First-principles data

Compound	Space group	Case	Method	Result
NbFe2B4	Immm, No. 71	-	DFT-r2SCAN	volume 9 Å³/atom
TaGa2	Cmmm, No. 65	-	optB86b-vdW	net moment 0.0 μB/atom
A15 Mo3Sn	Pm-3n	-	the Boltzmann equation for a metal (on r²SCAN's electron-phonon coupling, with PBEsol's spin-orbit correction)	mean free path of electrons at 300 K in r2SCAN, with any correction for spin-orbit coupling 5.6 nm; phonon-limited resistivity at 300 K 18.55 μΩ cm; Drude lifetime of the electrons at 300 K in r2SCAN, with any correction for spin-orbit coupling 9.5 fs; ratio of the highest to the lowest resistivity by direction in r2SCAN, with any correction for spin-orbit coupling 1.00; phonon-limited resistivity at 300 K along the best direction in r2SCAN, with any correction for spin-orbit coupling 18.55 μΩ cm
SrGaGeH	P3m1, No. 156	-	DD-RSH-CAM with spin-orbit coupling	calculated excess of the least direct gap over the band gap by DD-RSH-CAM 0.47 eV
Ruddlesden-Popper Ba2ZrO4	I4/mmm	-	derived from AMSET without the carriers' screening of phonons (r²SCAN's bands fitted to HSE06's, with spin-orbit coupling), and from the phonons' Boltzmann equation (r²SCAN)	peak figure of merit with electrons at 900 K for the lattice scaled from 300 K 0.23
CoRh2O4	Fd-3m, No. 227	-	r²SCAN+U	volume 11 Å³/atom
La5Ni4Cu2In11	Cmmm, No. 65	-	DFT-r2SCAN	density 7.86 g/cm³; energy above competing phases 15 meV/atom; cohesive energy 3.78 eV/atom; states at Fermi level 0.40 per eV per atom
glaserite K3Na(SO4)2	-	(11-20) facet	r²SCAN+rVV10	ionization energy 6.5 eV
MgTe	F-43m, No. 216	-	Boltzmann equation in r²SCAN+rVV10	share of the lattice thermal conductivity that is tunnelling between modes at 300 K by the Boltzmann equation in r2SCAN 0.73 %; ratio of the best direction's lattice thermal conductivity to the worst's at 300 K by the Boltzmann equation in r2SCAN 1.00; lattice thermal conductivity in its worst direction at 300 K by the Boltzmann equation in r2SCAN 15.26 W/(m K); mean width of the phonons, as a share of their frequency, at 300 K by the Boltzmann equation in r2SCAN 0.83 %; mean lattice thermal conductivity at 300 K by the Boltzmann equation in r2SCAN 15.26 W/(m K); mean lattice thermal conductivity in r2SCAN with dispersion forces at 300 K in grains of 20 nm 2.94 W/(m K)
Lu3B5O12	Pmna, No. 53	-	DFT-r2SCAN	volume 9 Å³/atom
fergusonite LaNbO4	C2/c	(24-1) surface	DFT-r2SCAN	surface energy 1.0 J/m2
LuCu4In	P63mc	(10-10) surface	DFT-r2SCAN	work function 4.0 eV